Simulation summary

We ran rev-vdW-DF2 on the band of the O-H stretch of weakly hydrogen-bonded OH bonded to Si (one mode per cell) at the reacting site after the step Zn-O-H* + Hf(NMe2)4 → Zn-O-Hf(NMe2)3* + HNMe2 (earlier: ZnMe2 binds at O-H and loses Me as CH4, then H2O replaces the grafted group's Me with OH, releasing CH4) on Q³ α-cristobalite SiO2(101) surface (4.9 SiOH nm⁻²) (cell area 1.6 nm²) (remark: such values missed their lab check in r2SCAN+rVV10; the product may have lower forms) and found that its harmonic wavenumber is 3458 cm-1.